Computed values

Al$_{8}$Ni$_{4}$La (space group I4/mmm) | DFT-r2SCAN | wavelength (dip in reflectance) 580 nm | reflectance (dip in reflectance) 49 %
PuInK$_{2}$O$_{6}$ (space group Fm-3m) | DFT-HSE06 | computed band gap 2.77 eV
Ga$_{2}$InIr (space group Cmcm) | DFT-r2SCAN | interband ε2 (3 eV) 21 | interband ε2 (5 eV) 11
Sc$_{2}$Y$_{2}$La (space group P4/mbm) | DFT-r2SCAN | electrons per atom (filled shells, La 5d) 2.3 | band centre from the Fermi level (filled shells, La 5d) -1.09 eV | electrons per atom (filled shells, La 4f) 0.1 | band centre from the Fermi level (filled shells, La 4f) -0.56 eV | electrons per atom (filled shells, Y 4d) 2.3 | band centre from the Fermi level (filled shells, Y 4d) -0.95 eV
TiF$_{4}$ (space group C2/c) | r²SCAN+rVV10 | electron density of states mass 13 m_e | effective density of conduction states at 300 K 1.2e+21 per cm³ | distance to the next conduction band 0.00 eV | hole mass 7.8 m_e | hole density of states mass 9.0 m_e | effective density of valence states at 300 K 6.8e+20 per cm³
Pb$_{3}$Mg$_{5}$K$_{2}$ (space group I4/mmm) | DFT-r2SCAN | interband ε2 (3 eV) 23 | interband ε2 (5 eV) 1.7
Pd$_{9}$V$_{2}$Sc (space group P4/mmm) | DFT-r2SCAN | mean Bader basin volume (Sc) 9.8 Å³ | mean Bader basin volume (V) 10.2 Å³ | mean Bader basin volume (Pd) 16.6 Å³
Ba3Zn2Ga3 (space group Cmcm) | DFT-r2SCAN | volume 28.7 Å³/atom
ZnY$_{6}$Te$_{5}$ (space group C2/m) | r²SCAN+rVV10 | interband ε2 (0.5 eV) 11 | interband ε2 (0.75 eV) 11 | interband ε2 (1 eV) 16 | interband ε2 (1.25 eV) 12 | interband ε2 (1.5 eV) 8.8 | interband ε2 (2 eV) 7.0
LaCa$_{2}$GeS$_{4}$Cl$_{3}$ (space group Cmc2$_{1}$) | DFT-r2SCAN | mean Bader charge (Ca) 1.58 e | mean Bader charge (La) 2.05 e | mean Bader charge (Ge) 1.45 e | mean Bader charge (S) -1.07 e | mean Bader charge (Cl) -0.79 e
GdCu(SeO3)2Cl (space group P-1, triclinic) | r²SCAN+U | mean Bader basin volume (Gd) 14.5 Å³ | mean Bader basin volume (Cu) 10.5 Å³ | mean Bader basin volume (Se) 16.2 Å³ | mean Bader basin volume (Cl) 27.8 Å³ | mean Bader basin volume (O) 14.0 Å³
LaCu2Ge2 (space group P4/nmm) | DFT-r2SCAN | electrons per atom (filled shells, Ge 4s) 1.5 | band centre from the Fermi level (filled shells, Ge 4s) -8.59 eV | electrons per atom (filled shells, Ge 4p) 3.1 | band centre from the Fermi level (filled shells, Ge 4p) -2.97 eV
Mg$_{2}$ScGe (space group P4/mmm) | DFT-r2SCAN | volume 19.4 Å³/atom
anyuiite (Pb$_{2}$Au) | DFT-r2SCAN | bulk modulus 63 GPa
C12H14ClN5O2S (space group P-1) | r²SCAN + SOC | valence spin splitting 0.00 meV | valence spin splitting coefficient α 0.00 eV Å | conduction spin splitting 0.00 meV | conduction spin splitting coefficient α 0.00 eV Å
GeVMoO$_{6}$ (space group Pc) | r²SCAN+U shifted to the HSE06 gap | refractive index at 589 nm (nearly perpendicular to the bc plane) 1.16 | refractive index at 589 nm (along b) 1.59 | refractive index at 589 nm (at 4° from c) 2.52